DFT-HSE06 run on monoclinic ZrO2 in P21/c, Ca on Zr's site next to interstitial H, charge 0, spin 1/2, about C1 symmetry (remark: this charge is never the stable one) finished: integrated spin density summed over all Ca sites = 0.01 electrons, integrated spin density summed over all H sites = 0.00 electrons, integrated spin density summed over all O sites = 1.03 electrons, integrated spin density summed over all Zr sites = -0.04 electrons